| formula | space group | case | functional | remark | work function [eV] |
|---|---|---|---|---|---|
| Zr2Co2Al | P4/mbm | (100) surface, 13.7 Å film | DFT (PBEsol) | - | 3.6 |
| NbWS2Te2 | Cm | sheet, 1 layer | rVV10 | doubtful | 5.0 |